First-principles data

Within r²SCAN+SOC, a (11-20) slab of HfZrCN (space group P3m1, No. 156) (d<sub>slab</sub> = 8.0 Å) is found to have an average DOS within approximately ±0.2 eV of the Fermi level of 0.335 states/eV per atom.
Y substituting for W (6-fold site) in La2W2O9 (space group P-1) (1 in 4) was studied in DD-r²SCANH, where its calculated widest DOS gap near the Fermi level E<sub>F</sub> equals 3.419 eV, its calculated HOMO-LUMO gap equals 3.419 eV, its cell spin magnetic moment equals 3 μB and its largest local spin magnetic moment μ<sub>spin</sub> equals 0.840 μB.
A Pd substitutional on Cu (site 1 of 2) in AgCu<sub>6</sub>In (space group P-6m2, No. 187) (1/18 substitution) was studied in PBEsol (remark: doubtful), where its substitutional energy equals -0.5 eV.
GdCd<sub>3</sub> (space group P6<sub>3</sub>/mmc, No. 194) was studied in PBEsol+SOC, where its magnetic moment equals 1.8 μB per atom.
Within r²SCAN, neutral antisite Zr on the Bi sublattice in Zr<sub>6</sub>TiBi<sub>2</sub> (space group P31m, No. 157) (calculated in a cell of 27 atoms) is found to have an average DOS within approximately ±0.4 eV of the Fermi level of 0.807 states/eV per atom.
Y<sub>2</sub>Ir<sub>3</sub>Ga (space group P6<sub>3</sub>/mmc, No. 194) was studied in PET-MAD-S 1.6 (machine-learned potential), where its ΔH<sub>f</sub> equals -0.9 eV/atom.
Within HSE06, neutral antisite Se on the Te sublattice in Zn<sub>4</sub>S<sub>2</sub>SeTe (space group P-4m2, No. 115) (calculated in a cell of 32 atoms) is found to have an average displacement of first-nearest-neighbor atoms away from the defect site of -0.124 Å and a maximum change in position of a host atom of 0.125 Å.
Within EAM (force field), Ni<sub>3</sub>Cu<sub>5</sub> (space group Cmmm, No. 65) is found to have an arithmetic mean of the Voigt and Reuss shear moduli of 67.84 GPa, a Hill-averaged Young's modulus of 173.2 GPa, a ν<sub>VRH</sub> of 0.277, a polycrystalline longitudinal sound velocity of 4.960 km/s, a speed of sound (shear waves, polycrystal) of 2.757 km/s and an elastic-constant Debye temperature T<sub>D</sub> of 405.2 K.
Neutral antisite Fe on the Ni sublattice in FePtNi<sub>2</sub> (space group P4/mmm, No. 123) (supercell size: 32 atoms, reference: pure elements) was studied in r²SCAN, where its defect formation energy equals 0.1 eV.
Within r²SCAN, a (101) slab of V<sub>8</sub>W (space group I4/mmm, No. 139) (d<sub>slab</sub> = 5.7 Å) is found to have an average nearest-neighbour interatomic distance of 2.454 Å, a slab thickness d between the centres of the outermost atoms of 4.399 Å and a smallest interatomic separation of 2.434 Å.
Within PBEsol, Ca4Ag2InGa (space group R-3m) is found to have a C33 of 90.13 GPa, a C44 of 17.65 GPa, a ν<sub>VRH</sub> of 0.293, a polycrystalline longitudinal sound velocity of 3.835 km/s, a speed of sound (shear waves, polycrystal) of 2.075 km/s and an elastic-constant Debye temperature T<sub>D</sub> of 236.4 K.
Within r²SCAN+D3(BJ), neutral antisite Te on the Hf sublattice (3-fold site) in Hf<sub>3</sub>S<sub>4</sub>Te<sub>2</sub> (space group P-3m1, No. 164) (calculated in a cell of 36 atoms) is found to have an average DOS within approximately ±0.4 eV of the Fermi level of 0.146 states/eV per atom.
Within PBEsol, a Bi substitutional on Ge in BaInAuGe<sub>2</sub> (space group I4mm, No. 107) (1/10 substitution) is found to have an average DOS within approximately ±0.4 eV of the Fermi level of 0.352 states/eV per atom.
A sheet of ordered NiSe<sub>0.5</sub>S<sub>1.5</sub> (space group P-3m1, No. 164) (number of layers: 1) was studied in optB88-vdW (remark: doubtful: it includes the strain energy of another functional's geometry), where its ΔH<sub>f</sub> equals -0.3 eV/atom.
A (11-20) slab of BaReF<sub>6</sub> (space group R-3m, No. 166) (d<sub>slab</sub> = 7.5 Å) was studied in HSE06, where its magnetic moment equals 0.4 μB per atom.
Cs2RbTaS2Se2 (space group No. 42) was studied in MACE-MPA-0 (machine-learned potential), where its cell volume per atom equals 39 Å³ per atom.
Within sX-LDA, the (100) surface of TaIrO4 (space group C2/m) (5.9 Å film) is found to have a calculated E<sub>g</sub> (direct) of 2.624 eV.
Sc<sub>2</sub>BiS (space group R-3m, No. 166) was studied in HISS, where its average DOS within approximately ±0.4 eV of the Fermi level equals 0.367 states/eV per atom.
A sheet of cobalt trichloride (space group R-3, No. 148) (number of layers: 1) was studied in MVS, where its calculated E<sub>g</sub> equals 1.6 eV.
A (11-20) slab of Cs<sub>2</sub>Y<sub>2</sub>S<sub>3</sub>Te (space group P3m1, No. 156) (d<sub>slab</sub> = 6.2 Å) was studied in r²SCAN, where its surface energy σ equals 0.5 J/m².
Within MACE-MPA-0 (machine-learned potential), a (11-20) slab of Ta<sub>3</sub>TiC<sub>4</sub> (space group R-3m, No. 166) (d<sub>slab</sub> = 6.2 Å) is found to have a surface energy σ of 2.9 J/m².
Within mTASK, a Ta substitutional on Sc (site 2 of 2) in Y<sub>3</sub>ScO<sub>6</sub> (space group R-3, No. 148) (1/4 substitution) is found to have a cell spin magnetic moment of 2 μB and a largest local spin magnetic moment μ<sub>spin</sub> of 1.467 μB.
Within r²SCAN+D3(BJ), ZrSeTe (space group C2/m, No. 12) is found to have an avg. interlayer spacing of 6.523 Å.
Within r²SCAN, neutral antisite Au on the In sublattice (next to 3 Ag, 5 Au and 2 In) in Au<sub>3</sub>Ag<sub>2</sub>In<sub>3</sub> (space group C2/m, No. 12) (calculated in a cell of 24 atoms) is found to have an average DOS within approximately ±0.4 eV of the Fermi level of 0.306 states/eV per atom.